Simulation summary

Within r2SCAN, ScAgBi2 (P4/mmm) is found to have an electric field gradient Vzz at Sc of -0.40 ×10²¹ V/m², an asymmetry parameter of the electric field gradient at Sc of 0.00, a Sc quadrupolar coupling constant CQ (absolute value) of 2.15 MHz, a highest nuclear quadrupole resonance frequency of scandium of 0.461 MHz, an electric field gradient Vzz at Ag of 1.27 ×10²¹ V/m² and an asymmetry parameter of the electric field gradient at Ag of 0.00. Within r2SCAN+U, Mn3V(PO4)6 (R3) is found to have a Mn 3d partial density of states at the Fermi level per eV per Mn atom of 0.10, a V 3d partial density of states at the Fermi level per eV per V atom of 0.027, a P 3p partial density of states at the Fermi level per eV per P atom of 0.004 and an O 2p partial density of states at the Fermi level per eV per O atom of 0.52. Within r2SCAN, InTiS2 (R-3m) is found to have an elastic constant C11 of 111 GPa, an elastic constant C12 of 33.4 GPa, an elastic constant C13 of 9.2 GPa, an elastic constant C33 of 101 GPa, an elastic constant C44 of 7.9 GPa and an elastic constant C14 of -0.6 GPa. Nb5VMn4 (P4/mmm) was studied in r2SCAN, where its density of states at the Fermi energy equals 0.46 per eV per atom. Within r2SCAN, Ta3Mo2Rh (Cmmm) is found to have an elastic constant C11 of 371 GPa, an elastic constant C12 of 203 GPa, an elastic constant C13 of 165 GPa, an elastic constant C22 of 381 GPa, an elastic constant C23 of 158 GPa and an elastic constant C33 of 420 GPa. Within r2SCAN, Cu9Zn2Ga (P4/mmm) is found to have a modulus of rigidity of 45.7 GPa, a Young's modulus of 124 GPa, a ν of 0.36, a density of 8.91 g cm⁻³, a bulk modulus of elasticity of 149 GPa and a universal anisotropic index of 3.6. Within r2SCAN, BaCu5AuP2 (P4/mmm) is found to have a maximum ρλ over the transport axes of 27.6 ×10⁻¹⁶ Ω m². La6In2NF (Fm-3m) was studied in r2SCAN+rVV10, where its electric field gradient Vzz at La equals -5.42 ×10²¹ V/m², its asymmetry parameter of the electric field gradient at La equals 0.00, its La quadrupolar coupling constant CQ (absolute value) equals 27.0 MHz, its highest nuclear quadrupole resonance frequency of lanthanum equals 5.78 MHz, its electric field gradient Vzz at In equals 0.00 ×10²¹ V/m² and its electric field gradient Vzz at N equals 0.00 ×10²¹ V/m². Ca3Zn9In2 (Immm) was studied in r2SCAN (remark: metallic, and in good metals electrons carry most of the heat), where its B/G ratio equals 1.94, its speed of longitudinal sound waves equals 4.17 km s⁻¹, its transverse elastic wave velocity vt equals 2.31 km s⁻¹, its Debye-averaged speed of sound equals 2.57 km s⁻¹, its θ_Debye equals 284 K and its amorphous limit of the lattice thermal conductivity equals 0.68 W/m-K. LaRh2Ga5 (Immm) was studied in r2SCAN, where its density of states at the Fermi energy equals 0.39 per eV per atom. Within HSE06, Rb2SrPaTe4 (P2/m) is found to have a computed band-gap energy of 2.08 eV. EuAu2In4 (Pnma) was studied in r2SCAN, where its ΔHf equals -0.52 eV atom⁻¹.